First-principles data

compound & symmetry & case & theory & remark & result \\
\hline
LaYO3 & P-3m1 & at 7.5 GPa & PBEsol & - & theoretical energy gap 3.80 eV \\
Ga3BSb4 & R3m & - & r2SCAN & - & density of states N(E) averaged over approximately E$_{F}$ ± 0.2 eV 0.031 states/eV per atom \\
CaMg5P4 & P-3m1 & - & PET-OMAD-S (machine-learned potential) & - & B$_{0}$ 58 GPa \\
Nb6TaAl & Cmmm & - & r2SCAN & - & electron-phonon coupling strength λ 1.154; electron mean free path at 300 K 1.976 nm \\
LaScZn$_{2}$ & Fm-3m & - & HISS & - & Fermi-surface average of v$_{F}$ 4.076 10⁵ m/s \\
AgBi$_{3}$S$_{6}$ & P-1 & -0.8% uniaxial strain along [010] & PET-OMat-S (machine-learned potential) & - & average volume per atom 25.3 Å^3/atom \\
TiIrCu & Cmcm & - & AM05 & - & density of states N(E) averaged over approximately E$_{F}$ ± 0.2 eV 0.404 states/eV per atom \\
ZrTaMo$_{2}$ & Fm-3m & - & SCAN & - & average volume per atom 17.3 Å^3/atom \\
α-AuO$_{2}$F$_{6}$ & - & at 2 GPa & B3LYP & - & net magnetization 0.11 μ_B/atom \\
Sr$_{3}$CaSe$_{8}$ & P2 & - & r2SCAN & - & lowest optical phonon frequency at Γ (imaginary shown as negative) 52.98 cm^-1 \\
Al$_{6}$P$_{2}$AsSb$_{3}$ & P3m1 & - & PBEsol & - & B$_{0}$ 64 GPa \\
CuAlTe$_{2}$ & Pm & - & rVV10 & - & CBM effective mass 0.41 m_0 \\
NaAg$_{3}$Br$_{3}$I & P4/mmm & - & PBEsol & - & m$_{h}$* (harmonic average over directions) 0.399 m_0; G$_{H}$ 11.65 GPa; VRH-averaged elastic modulus E 31.93 GPa; maximum zone-centre vibrational frequency of the computational cell 206.3 cm^-1; Poisson's ratio ν$_{H}$ in the Hill approximation 0.371; speed of sound (longitudinal, polycrystalline) 3.069 km s⁻¹ \\
GeSi$_{7}$ & Pmm2 & - & r2SCAN & without LO-TO splitting & highest phonon wavenumber at q = 0 (without LO–TO splitting) 511 cm^-1 \\
FeGaSn & F-43m & - & HSEsol & not the ground state; doubtful & theoretical energy gap 0.00 eV \\
Ni$_{3}$Pd & I4/mmm & - & PBEsol & - & single-crystal elastic constant C12 188.9 GPa; single-crystal elastic constant C13 177.2 GPa; single-crystal elastic constant C33 301.0 GPa; single-crystal elastic constant C44 121.6 GPa; largest single-site spin moment (m$_{max}$) 0.720 μ_B; Poisson's ratio ν$_{H}$ in the Hill approximation 0.319 \\
B3As2Sb & Imm2 & -1.2% biaxial strain in the (010) plane & PBEsol & - & strain-induced change in total energy 4.392 meV/atom; average in-plane stress (tensile positive) -3.932 GPa \\
SrHg$_{2}$Ga$_{2}$ & I4/mmm & - & PBEsol+D3(BJ) & - & density of states N(E) averaged over approximately E$_{F}$ ± 0.2 eV 0.380 states/eV per atom \\
Al$_{2}$S$_{2}$Te & C2/m & - & r2SCAN+D3(BJ) & - & E$_{f}$ -0.97 eV per atom \\
Na$_{2}$ZnSiS$_{2}$Se$_{2}$ & Fmm2 & +1.2% biaxial strain in the (010) plane & LDA & - & theoretical energy gap 0.89 eV \\
BaIrNiGa & R3m & - & HSE06 & - & theoretical energy gap 0.00 eV \\
NiAg$_{7}$ & Fm-3m & - & PBEsol & - & B$_{0}$ 129 GPa \\
Pb$_{5}$Au$_{2}$O$_{8}$ & I4/mmm & on the lattice of Ba5Au2O8 & r2SCAN+rVV10 & doubtful: the gap is so narrow that the bands may be crossed or inverted & theoretical direct gap E$_{g}$,dir 0.153 eV \\
CaYIr$_{2}$ & P4/mmm & - & PBEsol & doubtful & Fermi-surface average of v$_{F}$ 6.711 10⁵ m/s \\